crystal	system	theory	remark	Gibbs free energy increase at 25 °C between the two points that define the ωB97M-V barrier [kJ/mol]
Si-N cleavage reaction in silicon nitride wet etching by aqueous H2F3⁻ (model cluster SiH(OH)2-NHSiH3)	with 3 extra explicit water molecules and 1 M etchant, via an associative route	B3LYP-D4/C-PCM	this method missed its lab check; ωB97M-V's Si-N barriers are far below those from measured etch rates	44.5
breaking of the silicon-silicon bond in SiH(SiH3)2-SiH3 (a molecular model of silicon) by HF under aqueous conditions	6 additional explicit water molecules, 1 M etchant, direct pathway without adduct formation	B3LYP-D4/C-PCM	this method missed its lab check	141.0
oxidation of the Si-Si linkage in SiF3-SiH(SiH3)2 (a molecular model of silicon) in aqueous media with H2O2 as the oxidant	3 extra explicit H2O, [etchant] = 1 M, multistep oxidation pathway	B3LYP-D4/C-PCM	this method missed its lab check	46.0
aqueous cleavage of the Si-O bond of Si(OH)3-OSi(CH3)3 (a cluster model of a silylated oxide or low-k film) by H3PO4	with 3 extra explicit water molecules and 1 M etchant, via an associative route	B3LYP-D4/C-PCM	this method missed its lab check	72.6
wet-chemical oxidation of the Ge-Ge bond in the germanium model cluster Ge(OH)3-GeH3 by aqueous H2O2 containing F⁻	3 extra waters included explicitly, relative to the preassociated etchant at 1 M, multistep oxidation path	B3LYP-D4/C-PCM	this method missed its lab check; ωB97M-V's barriers for Ge and SiGe are far above those from measured etch rates	99.4
the aqueous cleavage of the Si-N bond of SiF3-NHSiH3 (a cluster model of silicon nitride) by F⁻	2 further explicit waters, etchant at 1 mol/L, associative path	B3LYP-D4/C-PCM	this method missed its lab check; ωB97M-V's Si-N barriers are far below those from measured etch rates	50.5
the aqueous cleavage of the Zr-N bond of Zr(OH)3-NH2 (a cluster model of the oxidised surface of a nitride of Zr) by acid hydrolysis with H3O⁺	3 further explicit waters, etchant at 1 mol/L, hydrolysis	B3LYP-D4/C-PCM	this method missed its lab check; the metal has fewer neighbors than in many solids, so may react far more easily than its film; the metal may hold too few waters; ωB97M-V's barriers on metals are below measured ones	60.7
silicon–oxygen bond rupture by OH⁻ together with N(CH3)4⁺ in water for the Si(CH3)(OH)2–OSi(OH)3 cluster representing a low-k organosilicate	microsolvated by 3 additional H2O, c(preassociated etchant) = 1 mol/L, associative path	B3LYP-D4/C-PCM	this method missed its lab check	86.2
oxidation of the Ge-Si bond in the SiGe cluster model Ge(GeH3)(SiH3)(OH)-SiH3 by aqueous peracetic acid	3 extra explicit H2O, [etchant] = 1 M, multistep oxidation pathway	B3LYP-D4/C-PCM	this method missed its lab check; the vibrations don't confirm a saddle; ωB97M-V's barriers for Ge and SiGe are far above those from measured etch rates	65.1
aqueous-phase H2O + SiH3-SiH3 step cleaving the Si-Si bond (cluster representation of silicon)	without additional explicit water molecules, etchant 1 mol L⁻¹, direct path (no adduct)	B3LYP-D4/C-PCM	this method missed its lab check	189.7
aqueous reaction of water with the SiO2 model cluster SiF3-OSi(OH)3 that breaks the Si–O bond	model with 4 extra explicit waters, reacting associatively in pure water	B3LYP-D4/C-PCM	this method missed its lab check	29.1
reaction in water in which HO2⁻ oxidizes the Ge-H bond of GeH(SiH3)2-H (a molecular model of SiGe)	one-step oxidation pathway at c_etchant = 1 M, model with 3 additional explicit H₂O	B3LYP-D4/C-PCM	this method missed its lab check; ωB97M-V's barriers for Ge and SiGe are far above those from measured etch rates	106.6
OH⁻-induced splitting of Si(OH)3-N(CH3)SiH3 (SiCN model cluster) at its Si–N bond under aqueous conditions	with 3 extra explicit water molecules and 1 M etchant, via an associative route	B3LYP-D4/C-PCM	this method missed its lab check; ωB97M-V's Si-N barriers are far below those from measured etch rates	79.8
HF-induced Si–C bond rupture in SiF3-CH2Si(OH)3 (a molecular model of SiC or SiCO) in aqueous media	with 3 extra explicit water molecules and 1 M etchant, via an associative route	B3LYP-D4/C-PCM	this method missed its lab check	143.4
the aqueous cleavage of the Si-Ge bond of Si(GeH3)(OH)2-GeH3 (a cluster model of SiGe) by OH⁻	no further explicit waters, etchant at 1 mol/L, associative path	B3LYP-D4/C-PCM	this method missed its lab check; with so few waters the barrier may be far off; ωB97M-V's barriers for Ge and SiGe are far above those from measured etch rates	68.0
cluster-model (Si10, H-capped, (111)-like) corner SiF-Si bond under oxidation by H2O2 with NH3 in aqueous solution	3 extra waters included explicitly, relative to the preassociated etchant at 1 M, multistep oxidation path	B3LYP-D4/C-PCM	this method missed its lab check	46.1
wet-chemical oxidation of the Si-Si bond in the silicon model cluster SiH3-SiH3 by aqueous H2O2	2 extra explicit H2O, [etchant] = 1 M, multistep oxidation pathway	B3LYP-D4/C-PCM	this method missed its lab check	121.5
Si(OH)3-NHSiH3 + H3O⁺ acid hydrolysis reaction in water (Si–N cleavage, silicon nitride cluster model)	1 extra explicit H2O, 1 M etchant, associative mechanism	B3LYP-D4/C-PCM	this method missed its lab check; with so few waters the barrier may be far off; ωB97M-V's Si-N barriers are far below those from measured etch rates	33.2
aqueous OH⁻ scission of the corner Si-C bond of SiH-CH2 in the Si4(CH2)6 cage cluster (other corners H-terminated), modelling SiC	3 additional explicit water molecules, 1 M etchant, direct pathway without adduct formation	B3LYP-D4/C-PCM	this method missed its lab check	159.0
the aqueous oxidation of the Si-H bond of SiH2(GeH3)-H (a cluster model of SiGe) by H2O2 with HF	3 further explicit waters, etchant at 1 mol/L, its parts already together, multistep oxidation	B3LYP-D4/C-PCM	this method missed its lab check	129.5
reaction of HCl with Ge(SiH3)3–OH (model compound for SiGe) that cleaves the Ge–O linkage in aqueous solution	microsolvated by 3 additional H2O, c(preassociated etchant) = 1 mol/L, associative path	B3LYP-D4/C-PCM	this method missed its lab check	26.0
aqueous etching of the Ge-O bond in a Ge(GeH3)(OH)2-OGeH3 cluster modelling native germanium oxide by anionic HF2⁻	with 3 extra explicit water molecules and 1 M etchant, via an associative route	B3LYP-D4/C-PCM	this method missed its lab check	47.4
the aqueous cleavage of the Si-C bond of SiF3-CH2Si(OH)3 (a cluster model of SiC or SiCO) by F⁻	3 further explicit waters, etchant at 1 mol/L, associative path	B3LYP-D4/C-PCM	this method missed its lab check	141.8
the aqueous cleavage of the Ti-N bond of Ti(OH)3-NHTi(OH)3 (a cluster model of the oxidised surface of a nitride of Ti) by H2PO4⁻	3 further explicit waters, etchant at 1 mol/L, a path on which the metal first binds the new group	B3LYP-D4/C-PCM	this method missed its lab check; a lower path may exist; another path, with a much lower barrier, may be taken instead; the metal has fewer neighbors than in many solids, so may react far more easily than its film; the metal may hold too few waters; ωB97M-V's barriers on metals are below measured ones; forms with a further bridge, which can be much lower, were left out	32.7